Ac4Pd2ThTe8 [I-4]
functional: r²SCAN+rVV10
G-modulus: 25 GPa
Young's modulus: 66 GPa

NbPS [Immm, no. 71], compare: mixture
functional: RPBE against the same mixture relaxed again
energy above the competing-phase mixture (RPBE): 76 meV per atom